{"compound": "MgCd2Zn3Te6", "space_group": "Pm", "system": "neutral vacant Te site (site 4 of 6), relative to the pure elements, supercell of 24 atoms", "method": "PET-MAD-S 1.6 (machine-learned potential)", "formation energy [eV]": 2.94}
{"compound": "Ca2Ir2GaSi", "space_group": "P4mm", "system": "neutral H interstitial, relative to the pure elements, supercell of 24 atoms", "method": "DFT-PBEsol", "formation energy [eV]": -0.40}
{"compound": "D022 NbAl3", "space_group": "I4/mmm", "system": "neutral Al-on-Nb antisite, 36-atom cell, Nb-rich", "method": "DFT-PBEsol", "formation energy [eV]": 3.56}
{"compound": "rock-salt ScP", "system": "neutral vacant Sc site, 32-site supercell, μ_P at the P-rich limit", "method": "DFT-PBEsol", "formation energy [eV]": 3.27}
{"compound": "HfTi5C3N3", "space_group": "P4mm", "system": "neutral vacant N site (site 2 of 3), relative to the pure elements, supercell of 48 atoms", "method": "DFT-PBEsol", "formation energy [eV]": 2.85}
{"compound": "HfAuAl", "space_group": "P-6m2", "system": "neutral vacant Au site, relative to the pure elements, supercell of 36 atoms", "method": "DFT-PBEsol", "formation energy [eV]": 2.74}
{"compound": "NbW7", "space_group": "R-3m", "system": "neutral W on the Nb site, 32-site supercell, μ_Nb at the Nb-rich limit", "method": "r2SCAN+D3(BJ)+SOC", "remark": "doubtful: it includes the strain energy of another functional's geometry", "formation energy [eV]": 0.32}
{"compound": "Sn3Ge9Si2", "space_group": "P1", "system": "neutral Sn on the Ge site (site 5 of 9), relative to the pure elements, supercell of 28 atoms", "method": "DFT (LDA)", "remark": "doubtful: it includes the strain energy of another functional's geometry", "formation energy [eV]": 0.14}